DFT results

[HSE] Bi2 Mg1 O6 (P42/mnm), Bi_{i} defect: (+2/+3) thermodynamic transition level above the valence band edge = 0.93 eV, (+2/+3) thermodynamic transition level below the conduction band edge = 0.11 eV, (+1/+2) thermodynamic transition level above the valence band edge = 0.99 eV, (+1/+2) thermodynamic transition level below the conduction band edge = 0.05 eV, (0/+1) thermodynamic transition level above the valence band edge = 1.02 eV, (0/+1) thermodynamic transition level below the conduction band edge = 0.01 eV
[r2SCAN with HSE06 band edges] B1 Ba1 F1 O3 Zn1 (P-6), Li_{Zn} defect (remark: further charges may be stable): number of singly occupied orbitals in the 0 charge state = 1, number of singly occupied orbitals in the -1 charge state = 0.00
[r2SCAN with HSE06 band edges] Mg3 O6 Te1 (R-3), C_{O} defect, crystallographic site 18f, atomic coordinates (0.03, 0.2, 0.4) (remark: further charges may be stable): (0/+1) thermodynamic transition level above the valence band edge = 3.42 eV, (0/+1) thermodynamic transition level below the conduction band edge = 1.68 eV, (−1/0) thermodynamic transition level above the valence band edge = 3.94 eV, (−1/0) thermodynamic transition level below the conduction band edge = 1.16 eV
[r2SCAN with HSE06 band edges] C2 Cs1 O6 Sm1 (C2/c), V_{O} defect, Wyckoff position 8f (0.24, 0.47, 0.37), at the chemical potential limit most favorable to the defect (remark: further charges may be stable): formation energy ΔE_f with the Fermi level at the center of the bandgap = 1.99 eV
[r2SCAN+rVV10] RhSnS4 (P2/m): single-layer total magnetization = 0.73 μB per formula unit, layer thickness between outermost atomic planes = 2.83 angstrom, repeat distance per layer in the bulk = 5.28 angstrom, shortest interlayer contact = 2.86 angstrom
[r²SCAN] zinc-blende GaSb (F-43m), Ga on Sb's site next to Si on Sb's site: (−2/−1) thermodynamic transition level above the valence band edge = 0.23 eV, (−3/−2) thermodynamic transition level above the valence band edge = 0.30 eV
[r2SCAN with HSE06 band edges] ceria (CeO2) (Fm-3m), Co_{i} defect (remark: further charges may be stable): ZPL position for electron capture by a center of charge +3 = 2.77 eV, lattice relaxation energy for electron capture by the +3 charge state = 0.96 eV, avg. phonon energy (e⁻ capture at q = +3) = 43 meV, lower-bound Huang-Rhys factor for capture of an electron by the defect with charge +3 = 22.4, classical energy barrier to non-radiative electron capture by the defect in charge state +3 = 0.85 eV, emission peak energy for radiative electron capture in charge state +3 = 1.80 eV
[r2SCAN with HSE06 band edges] LN-type ZnSnO3, V_{Zn} defect, in the growth regime where the defect forms most readily (remark: further charges may be stable): formation energy in the +4 charge state with the Fermi level at the valence band maximum = 2.10 eV, formation energy in the +3 charge state with the Fermi level at the valence band maximum = 1.86 eV, formation energy in the +2 charge state with the Fermi level at the valence band maximum = 2.39 eV, formation energy in the +1 charge state with the Fermi level at the valence band maximum = 3.48 eV, formation energy in the 0 charge state with the Fermi level at the valence band maximum = 4.52 eV, formation energy in the -1 charge state with the Fermi level at the valence band maximum = 5.48 eV
[r2SCAN+rVV10 with HSE06 band edges] Ag1 Ga1 Te3 Zn1 (Cm), Zn_{Ag} defect: (0/+1) thermodynamic transition level above the valence band edge = 0.96 eV, (0/+1) thermodynamic transition level below the conduction band edge = 0.01 eV
[r2SCAN with HSE06 band edges] PdP2 (C2/c), Pd vacancy, in the growth that favours it most (remark: further charges may be stable): formation energy ΔE_f with the Fermi level at the center of the bandgap = 2.49 eV
[r2SCAN+U+rVV10] CsNiBr3 (P63/mmc), (10-10) surface, ending in Cs over Br: local magnetic moment of the topmost Ni atoms = 1.63 Bohr magnetons
[r2SCAN+U] cubic quadruple perovskite SrMn7O12, neutral V_{O} defect, oxygen chemical potential at its upper limit: unrelaxed E_form = 3.89 eV, change in net magnetisation = 2 Bohr magnetons
[r²SCAN] Al2 S3 (I41/amd), (1 1 0) slab, terminated by half a plane of Al3S6, with Al beneath: filled surface-state level above E_v = 0.20 eV, mean in-plane tensile surface stress = 0.9 N/m
[HSE] wurtzite-stannite Cu2ZnSiS4, (0 1 0) slab, Cu2S2-terminated, with SiS beneath, from the bulk band edges: conduction band minimum below the vacuum level = 3.06 eV
[HSE] Br2 Ca3 Cu2 O4 (I4/mmm), (0 0 1) slab, Br-terminated, with Ca beneath, from the bulk band edges: valence band maximum below the vacuum level = 7.07 eV
[r²SCAN] Sc4Mg3Ni (P4/mmm), (101) surface, ending in half a plane of Mg over Sc and Mg: outward displacement of the outermost Mg atoms relative to the slab centre = -0.13 angstrom